{"compound": "hydroxylated wz-ZnO(0001) slab with a bridging OH surface density of 5.6 nm⁻²", "system": "reaction O-H* + Ru(dmbd)(CO)3 → O-Ru(CO)3(dmbd·H)* (Ru(dmbd)(CO)3 = tricarbonyl(2,3-dimethylbutadiene)ruthenium), 1.08 nm² cell, gas at 10 Pa", "method": "transition-state theory on rev-vdW-DF2//r²SCAN+rVV10", "remark": "this method missed its lab check on sticking probabilities; a lower path may exist; a lower, reacted state exists; the polar slab has an unscreened field; the product can fall back, so it assumes a further step that takes 1 s; with estimated vibrations", "log10 of the net rate per site in s⁻¹ at 150 °C, ignoring competing reactions": -15.1, "log10 of the net rate per site in s⁻¹ at 250 °C, ignoring competing reactions": -12.7, "log10 of the net rate per site in s⁻¹ at 350 °C, ignoring competing reactions": -12.2, "log10 of the net rate per site in s⁻¹ at 450 °C, ignoring competing reactions": -12.8}
{"compound": "pristine W(110)", "system": "reaction [C2H5O]* + HfCl4 → Cl* + [C2H5O]HfCl3 at a full inhibitor layer of (3-aminopropyl)triethoxysilane (bound by APTES → SiC7H18NO2* + C2H5O*; 1.3 per nm²), 1.48 nm² cell, gas at 10 Pa", "method": "transition-state theory on optB88-vdW//r²SCAN+rVV10", "remark": "not checked against measurements; the reference layer relaxed to a lower form; with estimated vibrations", "log10 of the net rate per site in s⁻¹ at 150 °C, ignoring competing reactions": -6.3, "log10 of the net rate per site in s⁻¹ at 250 °C, ignoring competing reactions": -5.4, "log10 of the net rate per site in s⁻¹ at 350 °C, ignoring competing reactions": -4.7}
{"compound": "bare Co(0001)", "system": "reaction Ru(PhEt)(Et-chd) → Ru(PhEt)* + Et-chd* (Ru(PhEt)(Et-chd) = (1-ethyl-1,4-cyclohexadiene)(ethylbenzene)ruthenium), 1.47 nm² cell, gas at 10 Pa", "method": "transition-state theory on rev-vdW-DF2//r²SCAN+rVV10", "remark": "this method missed its lab check on sticking probabilities; crowded by its periodic images; from a constrained structure, not a true saddle; the adsorbed molecule has a nearly broken bond; with estimated vibrations", "log10 of the net rate per site in s⁻¹ at 150 °C, ignoring competing reactions": -1.7, "log10 of the net rate per site in s⁻¹ at 250 °C, ignoring competing reactions": 1.4, "log10 of the net rate per site in s⁻¹ at 350 °C, ignoring competing reactions": 3.4, "log10 of the net rate per site in s⁻¹ at 450 °C, ignoring competing reactions": 3.9}
{"compound": "bare Rh(111)", "system": "reaction Ru(EtCp)2 → C14H17Ru* + H* (by C-H scission; Ru(EtCp)2 = bis(ethylcyclopentadienyl)ruthenium) at a full inhibitor layer of aniline (bound by aniline → C6H6N* + ½ H2; 3.0 per nm²), 0.99 nm² cell, gas at 10 Pa", "method": "transition-state theory on r²SCAN+rVV10", "remark": "not checked against measurements; crowded by its periodic images; r2SCAN+rVV10's magnetism here may be an artefact; with estimated vibrations", "kB T² d ln k/dT for the reaction from the adsorbed state at 250 °C [eV]": 1.72, "log10 of the forward prefactor in s⁻¹ at 250 °C, with the adsorbed state as the initial state": 13.0, "lg(k/s⁻¹) for the reaction starting from the adsorbed state, 250 °C": -3.5}
{"compound": "clean (100)-oriented TiN surface", "system": "tricarbonyl(trimethylenemethane)ruthenium adsorbed on a full inhibitor layer of imidazole (bound by imidazole → C3H3N2* + ½ H2; 3.9 per nm²), less one molecule per cell,, 1.78 nm² cell", "method": "r²SCAN+rVV10", "nearest-neighbor distance from the molecule's O to surface Ti [angstrom]": 2.28, "height of the precursor's Ru relative to the undisturbed layer's topmost non-H atom [angstrom]": -0.2, "Q_Bader(adsorbate) [e]": -0.02}
{"compound": "amorphous WO3 with 4.1 OH per nm² (a model of tungsten's native oxide) versus amorphous SiO2 with 4.1 OH per nm²", "system": "initial uptake of tricarbonyl(1,3-cyclohexadiene)ruthenium with no inhibitor, precursor at 10 Pa", "method": "transition-state theory on optB88-vdW//r²SCAN+rVV10 (no better than guessing on published processes)", "remark": "r2SCAN+rVV10 missed its lab check on sticking probabilities; first steps on ideal surfaces, not a film's selectivity; one patch of a glass that a learned potential made; the limits are for a further step that takes 1 s or no time; the slab has a lower form; this approach missed its lab check on selectivity; uptake on SiO2 may be too low; uptake on oxidised W may be too high", "lower bound on log₁₀(r_W,ox/r_SiO2) for oxidized W at 150 °C": -7.3, "lower bound on log₁₀(r_W,ox/r_SiO2) for oxidized W at 250 °C": -8.4, "lower bound on log₁₀(r_W,ox/r_SiO2) for oxidized W at 350 °C": -7.3, "log10(rox-W/r_SiO2) upper bound (150 °C)": 4.6, "log10(rox-W/r_SiO2) upper bound (250 °C)": 5.2, "log10(rox-W/r_SiO2) upper bound (350 °C)": 4.1}
{"compound": "amorphous MoO3 with 4.1 OH per nm² (a model of molybdenum's native oxide)", "system": "reaction [C2H3O2]* + MoO2Cl2 → Cl* + [C2H3O2]MoO2Cl* at a full inhibitor layer of acetic acid (bound by AcOH + OH* → C2H3O2* + H2O; 4.1 per nm²), 1.46 nm² cell", "method": "optB88-vdW//r²SCAN+rVV10", "remark": "not checked against measurements; one patch of a glass that a learned potential made; the reference layer relaxed to a lower form", "reaction energy with the products still adsorbed, referenced to the separated reactants [eV]": -0.81}
{"compound": "pristine Ge(100) with tilted dimers in a p(2×2) arrangement", "system": "Si3H8 adsorbed, 1.28 nm² cell", "method": "rev-vdW-DF2//r²SCAN+rVV10", "remark": "this method missed its lab check on desorption", "adsorption energy for molecular (undissociated) adsorption, negative if favorable [eV]": -0.59}
{"compound": "distorted bare cubic TaN(100) surface", "system": "Mo(C6H6)2 adsorbed, 1.54 nm² cell", "method": "optB88-vdW//r²SCAN+rVV10", "remark": "not checked against measurements; a lower, reacted state exists; a structure isn't fully relaxed; its electronic state is in doubt; the ideal slab's distortion is peculiar to this cell", "adsorption energy for molecular (undissociated) adsorption, negative if favorable [eV]": -0.95}
{"compound": "a-Al2O3 (7.2 OH/nm²)", "system": "reaction O-[C6H12BO2]* + MoCl5 → O-MoCl4* + [C6H12BO2]Cl at a full inhibitor layer of pinacolborane (bound by HBpin + H* → BC6H12O2* + H2; 2.7 per nm²), less one molecule per cell,, 1.11 nm² cell", "method": "rev-vdW-DF2//r²SCAN+rVV10", "remark": "not checked against measurements; one patch of a glass that a learned potential made; the slab has a lower form", "reaction energy with the products still adsorbed, referenced to the separated reactants [eV]": -0.46, "ΔE, separated reactants → separated products [eV]": -0.06}
{"compound": "pristine Cu(111)", "system": "dicarbonyl(cyclopentadienyl)(ethyl)ruthenium adsorbed on a full inhibitor layer of butanethiol (bound by BuSH → C4H9S* + ½ H2; 6.1 per nm²), less one molecule per cell,, 1.48 nm² cell", "method": "r²SCAN+rVV10", "shortest ruthenium–hydrogen distance, from the molecule to an inhibitor [angstrom]": 3.27, "height of the precursor's Ru relative to the undisturbed layer's topmost non-H atom [angstrom]": 2.4, "Q_Bader(adsorbate) [e]": -0.01}
{"compound": "bare Cu(111) versus methylated amorphous SiO2 (SiOCH model) with 2.8 Si-CH3 per nm² and 1.4 OH per nm²", "system": "initial uptake of triisobutylaluminium with no inhibitor, precursor at 10 Pa", "method": "transition-state theory on r²SCAN+rVV10 (no better than guessing on published processes)", "remark": "this method missed its lab check on sticking probabilities; first steps on ideal surfaces, not a film's selectivity; one patch of a glass that a learned potential made; the slab may have a lower form; this approach missed its lab check on selectivity; uptake on Cu(111) may be too high", "orders of magnitude by which uptake on Cu(111) is faster than on SiOCH at 150 °C": 0.0, "orders of magnitude by which uptake on Cu(111) is faster than on SiOCH at 250 °C": 0.0, "orders of magnitude by which uptake on Cu(111) is faster than on SiOCH at 350 °C": 0.0}